{"formula": "Mo4 Ru1 Zr9", "sg": "P6₃/mmc, No. 194", "xc": "DFT (r2SCAN)", "ε″ (interband, 0.5 eV)": 127, "ε″ (interband, 0.75 eV)": 74, "ε″ (interband, 1 eV)": 56, "ε″ (interband, 1.25 eV)": 43, "ε″ (interband, 1.5 eV)": 36, "ε″ (interband, 2 eV)": 28}
{"formula": "As1 La1 Ni1", "sg": "P6₃/mmc, No. 194", "xc": "DFT (r2SCAN)", "ε″ (interband, 0.5 eV)": 4.9, "ε″ (interband, 0.75 eV)": 8.5, "ε″ (interband, 1 eV)": 28, "ε″ (interband, 1.25 eV)": 19, "ε″ (interband, 1.5 eV)": 16, "ε″ (interband, 2 eV)": 17}